DFT results

PBEsol gives C substituting for N (site 2 of 4) in Sc6InN7 [C2/m] (1 in 14) a length of lattice vector a of 13.93 Å, a lattice parameter b of 3.188 Å, a lattice parameter c of 7.799 Å, an average distance from the dopant site to its 6 nearest neighbors of 2.261 Å and a relative change in volume per atom of 0.789 %.
LDA predicts that a neutral S_C center in Al₂CS [R3m] (28-atom host supercell, chemical potentials taken from the elemental phases) (remark: doubtful: it includes the strain energy of another functional's geometry) has a formation energy of -1.48 eV.
rSCAN gives zinc-blende HgSe (110) (6.5 Å thick) (remark: doubtful: it includes the strain energy of another functional's geometry) a surface energy of 0.23 J/m^2.
PBE predicts that a Hf_Zr center in ZrNbC₂ [P4/mmm] (1 out of 8) has a length of lattice vector a of 3.245 Å, a lattice parameter c of 4.581 Å, an average distance from the dopant site to its 6 nearest neighbors of 2.280 Å and a relative change in volume per atom of -0.250 %.